Calculated properties

- Ta6Ru5Rh [C2/m, monoclinic], (100) face, 6.2 Å thick: HSE (remark: doubtful: it includes the strain energy of another functional's geometry) surface energy 3.1 J/m²
- Hg3S2Se [P3m1, trigonal], (11-20) face, 4.2 Å thick: WC (remark: doubtful: it includes the strain energy of another functional's geometry) surface energy 0.3 J/m²
- HoIn3 [Pm-3m, cubic], (111) face, 5.3 Å thick: PBEsol+SOC surface energy 0.8 J/m²
- TaCo [Cmcm, orthorhombic], (010) face, 12.4 Å thick: PET-OMat-S (machine-learned potential) surface energy 2.4 J/m²
- RuTlF6 [R-3m], (11-20) surface, 11.5 Å film: GGA-PBEsol surface energy 0.1 J/m²
- VMoAs4 [Cm, monoclinic], (010) face, 6.5 Å thick: GGA-PBEsol surface energy 1.6 J/m²
- YRh2Sn [P63/mmc, hexagonal], (10-10) face, 3.8 Å thick: r²SCAN surface energy 1.7 J/m²
- Co4ZnGa3 [P4/mmm], (110) surface, 8.0 Å film: HISS (remark: doubtful: it includes the strain energy of another functional's geometry) surface energy -0.5 J/m²
- Cd3HgS2Se2 [R3m, rhombohedral], (11-20) face, 4.2 Å thick: PET-MAD-S 1.6+D3(BJ) (machine-learned potential) surface energy 0.4 J/m²
- HgIn4As4Se [R3m], (11-20) surface, 4.3 Å film: HSE (remark: doubtful: it includes the strain energy of another functional's geometry) surface energy 0.3 J/m²
- Co4Ga3Ge [P4/mmm], (110) surface, 8.0 Å film: PET-OMat-S (machine-learned potential) surface energy 1.1 J/m²
- Nb2WCN2 [P-6m2, hexagonal], (11-20) face, 5.9 Å thick: PET-MAD-S 1.6 (machine-learned potential) surface energy 2.9 J/m²
- Gd2Au2Sn [P4/mbm, tetragonal], (100) face, 3.9 Å thick: LDA+U (remark: doubtful: it includes the strain energy of another functional's geometry) surface energy 1.3 J/m²
- Ni3AuBi8 [R-3], (0001) surface, 3.7 Å film: r²SCAN surface energy 0.4 J/m²
- RhAg3Zn4 [P4/mmm, tetragonal], (110) face, 10.8 Å thick: HSE (remark: doubtful: it includes the strain energy of another functional's geometry) surface energy 1.1 J/m²
- NiZrP2 [P4/nmm, tetragonal], (100) face, 7.2 Å thick: GGA-PBEsol surface energy 1.8 J/m²
- SrAg3Ga [I4mm, tetragonal], (100) face, 9.4 Å thick: optB88-vdW (remark: doubtful: it includes the strain energy of another functional's geometry) surface energy 0.8 J/m²
- ZrAuIn [P63/mmc, hexagonal], (11-20) face, 7.2 Å thick: BLYP (remark: doubtful: it includes the strain energy of another functional's geometry) surface energy 0.9 J/m²
- CoCu2Al2 [I4mm, tetragonal], (110) face, 8.4 Å thick: r2SCAN+rVV10 (remark: doubtful: it includes the strain energy of another functional's geometry) surface energy 1.7 J/m²
- Na5InO4 [Pmmn, orthorhombic], (010) face, 11.4 Å thick: r²SCAN surface energy 0.8 J/m²
- Ge2SeTe [Cm], (010) surface, 6.1 Å film: HSE surface energy 0.3 J/m²
- Ti4InGeN2 [P-6m2, hexagonal], (11-20) face, 7.6 Å thick: PET-OMAD-S (machine-learned potential) surface energy 2.0 J/m²
- Co2Al3 [R-3m], (10-11) surface, 9.4 Å film: MS-B86bl (remark: doubtful: it includes the strain energy of another functional's geometry) surface energy 1.4 J/m²
- Sr2Zn3 [Cmce, orthorhombic], (110) face, 7.4 Å thick: r²SCAN surface energy 0.6 J/m²
- PoSe3 [Im-3m, cubic], (001) face, 14.7 Å thick: SCAN+rVV10 (remark: doubtful: it includes the strain energy of another functional's geometry) surface energy 0.4 J/m²
- YScCu2O4 [P-3m1, trigonal], (11-20) face, 8.4 Å thick: optPBE-vdW (remark: doubtful: it includes the strain energy of another functional's geometry) surface energy 1.1 J/m²
- AuCu2Sn3 [P-3m1, trigonal], (10-10) face, 7.3 Å thick: r²SCAN surface energy 0.8 J/m²
- Mg3YCu3 [P63/m, hexagonal], (0001) face, 10.9 Å thick: GGA-PBEsol surface energy 1.1 J/m²
- LiSb3O4Cl2 [Amm2, orthorhombic], (110) face, 5.6 Å thick: GGA-PBEsol (remark: doubtful: the cell's symmetry or starting geometry may have kept it from a lower structure) surface energy 0.5 J/m²
- CdHg4Se2Te3 [I-4m2, tetragonal], (100) face, 4.5 Å thick: r²SCAN surface energy 0.2 J/m²
- MnCr2TaO8 [Cmmm, orthorhombic], (100) face, 9.5 Å thick: r²SCAN (remark: not the ground state) surface energy 1.1 J/m²
- BaPdGe3 [I4mm, tetragonal], (100) face, 6.8 Å thick: r2SCAN+SOC surface energy 0.8 J/m²